Calculated properties

initially pristine α-Al2O3(0001) with HF adsorbed at 5.1 nm⁻², 1.37 nm² supercell by r2SCAN+rVV10 (remark: a rebuilt layer, which a real surface needn't reach) → HOMO level of the slab relative to vacuum -8.20 eV, E_LUMO − E_vac of the slab -2.99 eV